Computed values

Within PW91, tetragonal As2BaCo2 [I4/mmm, no. 139] is found to have an electronic DOS in a window of about ±0.2 eV centered on the Fermi energy of 0.909 states/eV per atom, a spin polarization near the Fermi level of 22.71 % and a largest local magnetic moment (spin contribution) of 0.228 μB. The (0001) surface of 4H-germanium (13.2 Å film, hydrogen-capped) was studied in r²SCAN, where its ionization potential equals 4.49 eV. monoclinic As3Ga5Sb2 [Cm, no. 8] was studied in PET-MAD-S 1.6 (machine-learned potential), where its V/N equals 25.1 Å3/atom. Within PBE, trigonal AlCdSi2Sr [P3m1, no. 156] is found to have a lattice constant a of 4.307 Å, a lattice parameter c of 7.565 Å, a ρ of 3.869 g/cm3, an average nearest-neighbor distance of 2.730 Å and a shortest interatomic distance of 2.603 Å. Within PET-OMAD-S (machine-learned potential), tetragonal BaO2Sr [P4/mmm, no. 123] is found to have a V/N of 19.0 Å3/atom. Within PBEsol, the (100) surface of tetragonal tantalum arsenide [I4_1md, no. 109] (3.5 Å film) is found to have an ionization potential of 4.98 eV. orthorhombic Al4As5Ga [Imm2, no. 44] was studied in PET-OMat-S+D3(BJ) (machine-learned potential), where its min. optical phonon freq. at Γ (imag. as negative) equals 66.24 cm^-1. Si substituting for Sb (5-fold site) in SrCu2Sb2 [Cmme] (1 in 12) was studied in r²SCAN, where its electronic DOS in a window of about ±0.4 eV centered on the Fermi energy equals 0.288 states/eV per atom. As(Se) in trigonal HfS3SeZr [P3m1, no. 156] (1 in 4) was studied in rev-vdW-DF2 (remark: doubtful: it includes the strain energy of another functional's geometry), where its substitution energy equals 2.02 eV. Within PBE, phi-AgIn2 (remark: doubtful: the cell may not be fully relaxed) is found to have a lattice constant a of 6.947 Å and a lattice parameter c of 5.816 Å. As measured, it has a = 6.883, c = 5.615 Å (CuAl2 type). Neutral Sn(Si) (site 4 of 4) in monoclinic Ge5Si4Sn [Cm, no. 8] (30-atom cell, from the pure elements) was studied in PBEsol, where its defect formation energy equals 0.15 eV. The (010) surface of monoclinic Ag3BiIn2O6 [C2/m, no. 12] (15.3 Å film) was studied in PET-OMAD-S (machine-learned potential), where its surface energy σ equals 0.84 J m⁻². Neutral V(C) (4-fold site) in tetragonal C5PbSi4 [I-4, no. 82] (30-atom cell, from the pure elements) was studied in PBE (remark: doubtful: it includes the strain energy of another functional's geometry), where its defect formation energy equals 4.61 eV. The (11-20) surface of ScAlCTe [R3m] (11.4 Å film) was studied in PBE (remark: doubtful: it includes the strain energy of another functional's geometry), where its surface energy σ equals 0.54 J m⁻². Within r²SCAN, the (100) surface of SrHfO3 [Pnma] (8.7 Å film) is found to have an average nearest-neighbor distance of 2.105 Å, a slab thickness between the outermost nuclei of 7.630 Å and a shortest interatomic distance of 1.922 Å. Within PBE, trigonal SSe2Zn3 [P3m1, no. 156] is found to have a calculated lowest direct band-gap energy E_dir of 1.248 eV.